a free-standing (111) film of 5 cation layers cut from polar orthorhombic (Pca21) Hf0.5Zr0.5O2, polar axis c, Hf and Zr in alternate planes, with 2 × (O replaced by NH) on each face per 45 Å² cell / r2SCAN+rVV10 (remark: not checked against measurements; rough) / triplet energy relative to the singlet: 4.2 eV
gas-phase ion-pair formation e⁻ + MoCp2 → MoCp⁺ + Cp⁻ + e⁻ / B2GP-PLYP-D3(BJ)//ωB97X-D3(BJ) (remark: not checked against measurements) / thermodynamic threshold energy at 0 K: 9.49 eV
borophosphosilicate glass with a 3:2:14 molar ratio of boron to phosphorus to silicon (model composition Si$_{28}$B$_{6}$P$_{4}$O$_{75}$), one H2O molecule, at the bottleneck of one simulation cell, in a ring of 7 Si, 1 B, 3 P and 11 O atoms, centered 2.12 Å from the nearest atom of the unperturbed glass, shortest contact H–O 1.80 Å / r2SCAN+rVV10 (remark: the glass is a bond-switching model) / distance covered in the barrier-crossing hop: 3.5 angstrom / max. net displacement of a matrix atom in the diffusion jump: 0.3 angstrom / E$_{TS}$ − E(shallower site) for that single hop at coarser settings: 0.23 eV / activation energy for that single hop out of the deeper well (coarser computational settings): 0.49 eV
amorphous phase of In-Ga-Zn-O with 1:1:2 cation stoichiometry, H atom (of a hydroxyl; nearest O at 0.996 and 1.71 Å; its O has Zn at 2.10 Å (which has 4 O), In at 2.18 Å (6 O), In at 2.35 Å (5 O)) at interstitial H (charge +1; as a hydroxyl; nearest metals Zn at 2.2 Å, Zn at 2.5 Å, In at 2.6 Å, In at 2.8 Å and In at 2.8 Å) / r²SCAN (remark: such values missed their lab check, which had only other elements; a learned potential made the glass) / ²H NMR quadrupolar coupling parameter C_Q: 0.200 MHz / EFG asymmetry parameter η: 0.07
the gas-phase dissociation ZnMe2(NH3)⁺ → ZnMe(NH3) + CH3⁺ / ωB97M-V//ωB97X-D3(BJ) (remark: not checked against measurements) / dissociation energy at 0 K: 5.20 eV
W solute at the hcp Ru (21$\bar{3}$1) twin boundary, on Ru sites, solute coverage 3.21 atoms/nm² / PBEsol + Landauer transport (remark: the same calculation in r2SCAN missed its lab check on pure metals' clean boundaries; may not be converged) / segregation-induced change in GB specific resistance: 0.072 fΩ m² / AR: 0.839 fΩ m² / mean reflection coefficient for electrons: 55.8 % / specific Landauer conductance (per unit area): 0.6654 ×10¹⁵ S/m²
alpha-gallium nitride, Re$_{\mathrm{Ga}}$, lowest-energy configuration for each charge state / HSEsol (remark: not checked against measurements) / minimum principal component of the elastic dipole tensor for q = 0 (positive = expansive): 1.9 eV / middle principal value of the elastic dipole tensor P$_{ij}$ at q = 0 (positive = expands the crystal): 6.7 eV / P$_{1}$ in the 0 charge state (elastic dipole principal values ordered P$_{1}$ ≥ P$_{2}$ ≥ P$_{3}$, positive for dilatation of the crystal): 6.7 eV
amorphous Ga2O3, O atom (bonded to 3 Ga; 3.45 Å from the defect) (the higher in coupling of 2 such) at an O vacancy holding one H (charge -1; as H on metal; the missing O was bonded to 4 Ga; nearest metals Ga at 1.2 Å, Ga at 1.5 Å, Ga at 3.2 Å, Ga at 3.4 Å and Ga at 3.4 Å) / LAK on r2SCAN geometries (remark: such values missed their lab check; a learned potential made the glass; metals trap two of the electrons, and in HSE06 such forms are almost never as stable as charge +1) / electric quadrupole coupling constant C_Q of the O-17 nucleus: 4.54 MHz